DFT results

elemental silicon, Sb_Si-Hᵢ pair, charge 0, C3v symmetry, local vibrational mode: the 2nd highest of 2, a bend or wag of H across its bond to Si, 2-fold degenerate by PBEsol at r²SCAN's lattice => harmonic vibrational frequency (64-site supercell, single k-point) 777 cm⁻¹
Q³ α-cristobalite SiO₂(101) surface (4.9 SiOH nm⁻²), band of the Si-O stretch of OH bonded to Si (mixed with the motion of the slab's own bonds; one mode per cell) at the reacting site after the step O-H* + GaMe3 → O-GaMe2* + CH4, 1.6 nm² cell by PBEsol (remark: such values missed their lab check in r2SCAN+rVV10; the product may have lower forms) => ν̃_harm 901 cm⁻¹